Computed values

delafossite AgGaO₂ (space group R3̄m) was studied in derived from the RPA on formation and cohesion (on r2SCAN's orbitals), where its ΔEf per O atom (RPA) equals -2.87 eV. Within AFQMC on cohesion (with the RPA's size correction), Mg₂GeSiN₄ (space group Pc) is found to have a cohesive energy from auxiliary-field quantum Monte Carlo of 4.978 eV/atom and a proportion of the cohesion energy arising from correlation effects of 40 %. Within r2SCAN meta-GGA, the (1 0 0) face of Zn₂SnS₄ (space group I4̄2m) is found to have a surface energy σ of 0.43 J m⁻². Within r2SCAN meta-GGA, the (202̄1) face of YCuAl (space group P6̄2m) is found to have a surface energy σ of 1.44 J m⁻². Within r2SCAN meta-GGA, Mn₂FeAl₃ (space group P4/mmm) is found to have an incompressibility of 123 GPa. Within r2SCAN+U, the (2 0 1) face of LiNi₃AlO₅ (space group Cm) (remark: may be polar) is found to have a surface energy σ of 1.32 J m⁻². CoNi₃ (space group R3̄m) was studied in r2SCAN meta-GGA, where its calculated density equals 9.25 g/cm³, its E_compound − E_competing phases equals 16 meV per atom, its cohesive energy equals 4.67 eV/atom and its Fermi-level density of states equals 1.03 per eV per atom. Within r2SCAN meta-GGA, Zr₄Al₃C₆ (space group P6₃/mmc) is found to have an electronic DOS at the Fermi energy normalised by its fuller-side mean of 0.374 and an average density of states on the fuller side of 0.19 per eV per atom.